Simulation summary

| compound | space group | case | functional | frequency of the lowest Γ-point optical mode (negative values denote imaginary frequencies) [cm⁻¹] |
|---|---|---|---|---|
| Mg$_{4}$STe$_{3}$ | P$\bar{4}$m2, no. 115 | biaxial ε$_{∥}$ = +0.75%, (001) plane | PET-OMat-S (machine-learned potential) | 44.66 |
| Cd3GaC | Pm-3m | - | DFT-LDA | -31.67 |